Calculated properties

With RPBE, we obtain for intragranular diffusion of W in bulk Ir (remark: the same calculation in r2SCAN missed its lab check) a migration barrier of the pair of substitutional W and a vacancy on Ir sites of 3.08 eV.